{"formula": "tetragonal PbO", "case": "vanadium substitutional on lead, at the allowed chemical potentials that minimize its formation energy", "xc": "r²SCAN+rVV10 with HSE06 band edges", "remark": "further charges may be stable", "defect formation energy of the +3 charge state for EF at the valence band edge [eV]": 0.90, "defect formation energy of the +2 charge state for EF at the valence band edge [eV]": 0.21}
{"formula": "Co2Si in contact with Si(001), with segregated As", "xc": "DFT (r2SCAN)", "interface energy E_int [J/m²]": 0.56}
{"formula": "Al5P3S3", "sg": "Pmm2", "xc": "r²SCAN with spin–orbit coupling", "electrical conductivity per relaxation time σ/τ of the undoped material at 900 K [×10¹⁸ per Ω m s]": 4.6e-05}
{"formula": "Pm-3m K3AuO(100) on I-42m Cu2ZnGeS4(001)", "xc": "r²SCAN+rVV10", "W_sep [J/m²]": 1.30, "minimum distance across the interface d_min [Å]": 1.89, "interface dipole (ID) [eV]": -2.47}
{"formula": "CsCr4VSe8", "sg": "P-1", "xc": "hybrid DFT (HSE06)", "computed lowest direct bandgap [eV]": 1.16}
{"formula": "TiCrSi", "sg": "P-62m", "xc": "DFT (r2SCAN)", "bulk modulus (K) [GPa]": 154, "universal anisotropy factor AU": 0.42}
{"formula": "Ba2RhOF6", "sg": "Cc", "xc": "r²SCAN shifted to the HSE06 gap", "direct optical absorption coefficient α at λ = 589 nm [per μm]": 41}
{"formula": "Zr3Ni2IrZn3", "sg": "P-62m", "xc": "DFT (r2SCAN)", "main component Vzz of the EFG tensor at Ir [×10²¹ V/m²]": 23.8, "(Vxx − Vyy)/Vzz at the Ir site": 0.00, "modulus of the iridium nuclear quadrupole coupling e²Qq/h [MHz]": 469, "highest NQR transition frequency for Ir [MHz]": 234}
{"formula": "NaSr2IrO6", "sg": "P21/c", "case": "Ir-193 Moessbauer spectrometry", "xc": "DFT (r2SCAN)", "ΔEQ(Ir) [mm/s]": -2.98, "main component Vzz of the EFG tensor at Ir [×10²¹ V/m²]": -19.2, "(Vxx − Vyy)/Vzz at the Ir site": 0.16}
{"formula": "SrCd2P2", "sg": "P-3m1", "case": "conduction electrons", "xc": "HSE06 with spin–orbit coupling", "Seebeck coefficient (1e+18 cm⁻³ doping, 600 K) [μV/K]": -376, "Seebeck coefficient (1e+19 cm⁻³ doping, 600 K) [μV/K]": -215, "Seebeck coefficient (1e+20 cm⁻³ doping, 600 K) [μV/K]": -132}
{"formula": "Gd3Al5O12", "sg": "Ia-3d", "case": "Gd 3d5/2 core level", "xc": "hybrid DFT (HSE06)", "VBM-referenced binding energy (BE) [eV]": 1179.39}
{"formula": "cubic LaAlO3(110)/cubic PbSe(110) stack", "xc": "r²SCAN+rVV10 with HSE06 band edges", "remark": "this method missed its lab check", "CBO (LaAlO3 relative to PbSe) [eV]": 2.13}
{"formula": "InSn2Bi", "sg": "P4/mmm", "xc": "r²SCAN+rVV10", "lowest bulk plasmon energy [eV]": 12.79}
{"formula": "cubic PbSe(110)/zircon-type ZrSiO4(100) stack", "xc": "r²SCAN+rVV10 with HSE06 band edges", "remark": "this method missed its lab check", "CBO (PbSe relative to ZrSiO4) [eV]": -2.51}
{"formula": "Ca3IrGe3", "sg": "Cmcm", "xc": "DFT (r2SCAN)", "main component Vzz of the EFG tensor at Ir [×10²¹ V/m²]": 17.6, "(Vxx − Vyy)/Vzz at the Ir site": 0.73, "modulus of the iridium nuclear quadrupole coupling e²Qq/h [MHz]": 348, "highest NQR transition frequency for Ir [MHz]": 189}
{"formula": "NaNbS2", "sg": "P63/mmc", "xc": "r²SCAN with spin–orbit coupling", "remark": "The undoped crystal's own electrons and holes change the coefficient by 10 μV/K or more up to 10¹⁹ per cm³ at 900 K, and the second set's often at heavier doping and lower temperature too. Those values hang on the gap, and on giving electrons and holes the same relaxation time. r2SCAN usually makes a gap too narrow. HSE06 gives these bands a gap of 1.12 eV", "Seebeck coefficient Sa of the undoped material at 900 K [μV/K]": -8}